Within HSE06 + spin-orbit coupling, the junction between ZnTe0.6875Se0.3125 and InP (substrate: InP(110)) is found to have a ΔEv (ZnTe0.6875Se0.3125 relative to InP) of 0.272 eV, a calculated band gap of ZnTe0.6875Se0.3125 of 1.868 eV and a calculated band gap of InP of 1.384 eV.

Within HSE06 + spin-orbit coupling, the junction between Ga0.125Al0.875N and Ga0.5Al0.5N (substrate: AlN(0001)) (remark: this method failed a lab check: barrier for holes) is found to have a ΔEv (Ga0.125Al0.875N relative to Ga0.5Al0.5N) of -0.394 eV.

Within a dielectric-dependent hybrid + spin-orbit coupling, the junction between Pb0.5Ca0.5SnO3 and Y0.5La0.5GaO3 (substrate: SrTiO3(001)) is found to have a ΔEv (Pb0.5Ca0.5SnO3 relative to Y0.5La0.5GaO3) of 1.154 eV, a calculated band gap of Pb0.5Ca0.5SnO3 of 3.514 eV and a calculated band gap of Y0.5La0.5GaO3 of 5.928 eV.

Within a dielectric-dependent hybrid + spin-orbit coupling, SrZr0.25Ti0.75O3/KNbO3 on PrScO3(001) is found to have a ΔEv (SrZr0.25Ti0.75O3 relative to KNbO3) of -0.166 eV, a calculated band gap of SrZr0.25Ti0.75O3 of 3.661 eV and a calculated band gap of KNbO3 of 2.821 eV.